First-principles data

With HSE06, we obtain for FeLiCs2Cl6(110) surface (Fm-3m) (film 10.6 angstroms in thickness) (remark: not the ground state) an IP of 7.5 eV.
Calculations on Nb2ScO6(001) surface (P21/c) (film 11.3 angstroms in thickness) with HSE06 yield an IP of 5.5 eV.
With HISS, we obtain for Be2MgTe3(010) surface (Cc) (film 6.3 angstroms in thickness) an IP of 6.0 eV.
Calculations on a freestanding sheet of ordered GaSe0.5S0.5 (P2/m) (2L) with HSE06+D3(BJ) yield an IP of 6.1 eV.
Calculations on chalcopyrite Ga0.5Al0.5As(110) surface (film 10.0 angstroms in thickness) with mBEEF yield an IP of 5.6 eV.
With r2SCAN, we obtain for the (010) surface of Ba2SeTe (Pmmn) (13.5 Å film) an IP of 4.4 eV.
With SCAN+rVV10, we obtain for a freestanding sheet of MnMg2I6 (P-31m) (1L) an IP of 6.3 eV.
Calculations on K2HOBr(010) surface (P21/m) (film 6.3 angstroms in thickness) with PBEsol yield an IP of 4.5 eV.